Calculated properties

| formula | system | method | remark | result |
|---|---|---|---|---|
| amorphous InGaZnO4 (cooled at 3 K/ps) | H atom (neighbours Zn at 1.67 Å (which has 4 O), Zn at 1.71 Å (3 O); nearest O at 2.26 and 2.35 Å) with the most spin in its sphere at interstitial H (charge 0; as H on metal; nearest metals Zn at 1.7 Å, Zn at 1.7 Å, Ga at 2.8 Å, In at 3.1 Å and In at 3.2 Å) | HSE06 on r²SCAN geometries | a learned potential made the glass; the structure isn't a minimum in HSE06; this form is never the stable one in HSE06 | ¹H isotropic hyperfine coupling constant 767 MHz; principal hyperfine parameter A_ii of ¹H (smallest in magnitude) 764 MHz; ¹H hyperfine coupling tensor principal component (intermediate in magnitude) 766 MHz; ¹H hyperfine coupling tensor principal component (largest in magnitude) 772 MHz |
| SiO2 (amorphous, surface OH: 4.1 nm⁻²) | band of the symmetric C-H stretch of CH3 bonded to N (2 modes per cell) at the reacting site before the step O-H* + O-SiMe2(NMe2)* → (O)2SiMe2* + HNMe2 (earlier: SiMe2(NMe2)2 binds at O-H and loses NMe2 as HNMe2), 1.5 nm² cell | rev-vdW-DF2 | not checked against measurements; one small patch, and a learned potential made the glass | I_IR per cell (E ⊥ surface) 290 km/mol |